Computed values

| crystal | system | method | remark | result |
|---|---|---|---|---|
| Cl2 adsorbate on the unpassivated Ta-terminated θ-TaN(0001) surface | coverage 1.12 per nm², reacted: split into 2 × Cl (on Ta), 1 Cl-Cl bond opened | vdW-DF2 | the surface is metastable, as it has a lower form | d_min(Cl_ads-Ta_surf) 2.56 angstrom |
| DMAC (AlMe2Cl) on bare Ta(110) | adsorbed as the whole molecule, 0.81 per square nanometre | rev-vdW-DF2 | at best metastable, as a reacted form is lower in r2SCAN+rVV10 | d_min(Cl_ads-Ta_surf) 2.48 angstrom |
| atomic Cl adsorbed on amorphous Ta2O5 with 4.7 OH per nm² | coverage 0.79 per nm² | r²SCAN+rVV10 | one small patch, and a learned potential made the glass; the surface is metastable, as it has a lower form | d_min(Cl_ads-Ta_surf) 2.46 angstrom |
| AlMe2Cl adsorbed on bare TaC(100) | coverage 0.78 per nm², intact | r²SCAN+rVV10 | - | d_min(Cl_ads-Ta_surf) 2.66 angstrom; d_min(C_ads-Ta_surf) 2.61 angstrom; d_min(Al_ads-C_surf) 2.03 angstrom; largest adsorption-induced change in Al-Cl bond length 0.135 angstrom; largest adsorption-induced change in Al-C bond length 0.078 angstrom |